When ScHf3Zr (space group No. 8) is calculated with PET-OMAD-S (machine-learned potential), the GH is 32.08 GPa, the isotropic Young's modulus in the Voigt–Reuss–Hill (VRH) scheme is 86.49 GPa, the ω_max(Γ) of the simulation cell is 197.1 cm^-1, the energy relative to the composition-weighted average of ScZr4 and ScHf4 in their I4/m forms is -1.643 meV per atom, the VRH Poisson's ratio is 0.348 and the speed of sound (longitudinal, polycrystalline) is 3.670 km/s.
When Rb2MgZnF6 (space group No. 225) is calculated with PET-MAD-S 1.6 (machine-learned potential), the GH is 44.60 GPa, the isotropic Young's modulus in the Voigt–Reuss–Hill (VRH) scheme is 112.0 GPa, the elastic modulus C11 is 128.9 GPa, the elastic modulus C12 is 49.94 GPa, the elastic modulus C44 is 48.39 GPa and the VRH Poisson's ratio is 0.255.
We ran GGA-PBEsol on Rb2NaP (space group No. 194) and found that its GH is 9.70 GPa, its isotropic Young's modulus in the Voigt–Reuss–Hill (VRH) scheme is 24.22 GPa, its elastic modulus C11 is 33.00 GPa, its elastic modulus C12 is 11.80 GPa and its elastic modulus C13 is 9.98 GPa.
When double perovskite Sr2AlTaO6 (space group Fm-3m) (at 5 GPa) is calculated with GGA-PBEsol, the GH is 124.5 GPa, the isotropic Young's modulus in the Voigt–Reuss–Hill (VRH) scheme is 310.8 GPa, the elastic modulus C11 is 365.3 GPa, the elastic modulus C12 is 125.5 GPa and the elastic modulus C44 is 127.7 GPa.
When Ni2Ge3O8 (space group No. 12) is calculated with PET-OMat-S (machine-learned potential), the GH is 81.62 GPa, the isotropic Young's modulus in the Voigt–Reuss–Hill (VRH) scheme is 206.6 GPa, the VRH Poisson's ratio is 0.265, the speed of sound (longitudinal, polycrystalline) is 6.776 km/s, the isotropic aggregate VS is 3.830 km/s and the Debye temperature derived from elastic moduli is 576.7 K.
When Nb2Ti2CN2 (space group No. 44) is calculated with PET-MAD-S 1.6 (machine-learned potential), the GH is 128.8 GPa, the isotropic Young's modulus in the Voigt–Reuss–Hill (VRH) scheme is 326.2 GPa, the VRH Poisson's ratio is 0.266, the speed of sound (longitudinal, polycrystalline) is 7.842 km/s, the isotropic aggregate VS is 4.427 km/s and the Debye temperature derived from elastic moduli is 647.5 K.
We ran PET-OMAD-S (machine-learned potential) on VW7 (space group No. 123) and found that its GH is 113.1 GPa, its isotropic Young's modulus in the Voigt–Reuss–Hill (VRH) scheme is 299.2 GPa, its elastic modulus C11 is 433.9 GPa, its elastic modulus C12 is 198.6 GPa, its elastic modulus C13 is 208.3 GPa and its elastic modulus C33 is 429.1 GPa.
When LiInGe2O6 (space group No. 146) is calculated with SevenNet-0 (machine-learned potential), the GH is 73.87 GPa, the isotropic Young's modulus in the Voigt–Reuss–Hill (VRH) scheme is 189.0 GPa, the elastic modulus C11 is 273.4 GPa, the elastic modulus C12 is 118.7 GPa, the elastic modulus C13 is 73.03 GPa and the elastic modulus C33 is 223.0 GPa.
We ran PET-OMAD-S (machine-learned potential) on CdHgZn2Te4 (space group No. 82) and found that its GH is 17.26 GPa, its isotropic Young's modulus in the Voigt–Reuss–Hill (VRH) scheme is 45.77 GPa, its elastic modulus C11 is 58.27 GPa, its elastic modulus C12 is 37.22 GPa, its elastic modulus C13 is 36.61 GPa and its elastic modulus C33 is 56.48 GPa.
When La3SnO (space group No. 221) is calculated with SevenNet-l3i5 (machine-learned potential), the GH is 16.57 GPa, the isotropic Young's modulus in the Voigt–Reuss–Hill (VRH) scheme is 45.60 GPa, the elastic modulus C11 is 86.36 GPa, the elastic modulus C12 is 48.96 GPa, the elastic modulus C44 is 15.28 GPa and the VRH Poisson's ratio is 0.376.
When BSi2P (space group I-42d) is calculated with GGA-PBEsol, the GH is 96.39 GPa, the isotropic Young's modulus in the Voigt–Reuss–Hill (VRH) scheme is 229.5 GPa, the elastic modulus C11 is 221.5 GPa, the elastic modulus C12 is 75.52 GPa and the elastic modulus C13 is 74.71 GPa.
We ran PET-OMAD-S (machine-learned potential) on FeB-type HfB and found that its GH is 133.3 GPa, its isotropic Young's modulus in the Voigt–Reuss–Hill (VRH) scheme is 319.5 GPa, its VRH Poisson's ratio is 0.198, its speed of sound (longitudinal, polycrystalline) is 5.351 km/s, its isotropic aggregate VS is 3.284 km/s and its Debye temperature derived from elastic moduli is 462.4 K.